Computed values

A surface Hf atom (bonded to 6 O, and to F of the adsorbate; 1.2 Å below the adsorbate-free surface's top heavy atom) beside intact adsorbed SF6 on clean monoclinic HfO$_2$(-111) slab (surface coverage 0.76 nm⁻²) was studied in PBEsol ΔSCF on r²SCAN+rVV10 geometries (remark: its lab check passed, but had no case like this; less sure for a transition metal in a compound), where its Hf 4f7/2 BE shift from the substrate signal equals 0.28 eV.
A Hf atom (in C6H18HfN3OZn; bonded to O and 3 N) of the adsorbed product of the step Zn-O-H* + Hf(NMe2)4 → Zn-O-Hf(NMe2)3* + HNMe2 (earlier: ZnMe2 binds at O-H and loses Me as CH4, then H2O replaces the grafted group's Me with OH, releasing CH4) on low-cristobalite SiO$_2$ (101) facet terminated by single silanols at 4.9/nm² (surface coverage 0.61 nm⁻²) was studied in HSE06 ΔSCF on r²SCAN+rVV10 geometries (remark: not checked against measurements; the product may have lower forms; less sure for a transition metal in a compound), where its Hf 4f7/2 core-level binding energy shift relative to hafnium bonded to 4 nitrogen atoms in gas-phase tetrakis(dimethylamido)hafnium equals 0.87 eV.